Computed values

At the vdW-DF2 level, a (100)-oriented surface of strontium indium nitride (SrInN) (space group P4/nmm, no. 129) (film 5.8 angstroms in thickness) (remark: doubtful: it includes the strain energy of another functional's geometry) shows a surface energy of 0.77 J/m^2.
According to PBEsol+D3(BJ), potassium sodium phosphide (KNa₂P) (space group Pmmn, no. 59) (remark: doubtful: the gap is so narrow that the bands may be inverted) has a hole effective mass (harmonic mean over directions) of 0.192 m_e.
At the LDA level, Ca8Mg2Rh (space group C2/m) shows a DOS within ~0.4 eV of EF of 0.921 states/eV per atom.
According to r2SCAN, Re substituting for Zr in c-Zr3N4 (space group I-43d) (1 in 12) has a net magnetic moment of the simulation cell (spin only) of 1 μ_B and a largest single-site spin moment (m_max) of 0.425 μ_B.
According to r2SCAN, the neutral P vacancy (V_P) in lanthanum rhodium phosphide (La₃Rh₉P₂) (space group P3̄m1, no. 164) (28-atom supercell, referenced to the pure elements) has an E_form of 3.90 eV.
At the HSE06 level, a neutral Ir-on-Si antisite (Ir_Si) (next to 8 Ru) in ruthenium iridium silicide (Ru₇IrSi₈) (space group Fmmm, no. 69) (periodic cell with 32 atoms) (remark: doubtful) shows a DOS within ~0.4 eV of EF of 0.225 states/eV per atom.
At the PBEsol level, a (110)-oriented surface of La-Ag-Zn compound LaAgZn₂ (space group Fm3̄m, no. 225) (film 9.7 angstroms in thickness) shows a vacuum work function of 3.54 eV.
According to mBEEF, the Pt-Pd-Zn compound PtPd₈Zn₂ (space group C2/m, no. 12) (remark: doubtful: it includes the strain energy of another functional's geometry) has a heat of formation of -0.26 eV per atom.
According to HSE12s, the (10-11) surface of Au4Zn (space group R-3m) (10.0 Å film) has a DOS within ~0.2 eV of EF of 0.298 states/eV per atom.
According to HSE06, Au4Sn3Sb (space group Pmm2) has an atomic volume of 22.2 Å³ per atom.
At the PBEsol level, Y incorporated on the Sr sublattice (Y_Sr) in strontium platinum phosphide (SrPt₄P₆) (space group C2/c, no. 15) (1 out of 4) shows a substitution energy of -0.09 eV.
At the TM level, magnesium yttrium palladium phosphide (MgYPd₅P₂) (space group P4/mmm, no. 123) shows a DOS within ~0.4 eV of EF of 0.277 states/eV per atom.
According to LDA, a (001)-oriented surface of zirconium boride (ZrB₁₂) (space group Fm3̄m, no. 225) (film 11.0 angstroms in thickness) has a DOS within ~0.2 eV of EF of 0.169 states/eV per atom.
At the MS0 level, a (001)-oriented surface of Rh-Ni compound Rh₄Ni (space group Immm, no. 71) (film 13.2 angstroms in thickness) (remark: doubtful: it includes the strain energy of another functional's geometry) shows a surface energy of 2.75 J/m^2.
According to r2SCAN, a neutral Sn-on-Co antisite in La3Co2Sn7 (space group P2/m) (24-atom cell) has an average outward breathing displacement of the defect's nearest neighbours of 0.248 Å and a maximum atomic displacement in the host lattice of 0.552 Å.
At the MS-PBEl level, the (111) surface of Sc6Sn2O (space group Fm-3m) (20.5 Å film) shows a vacuum work function of 3.76 eV.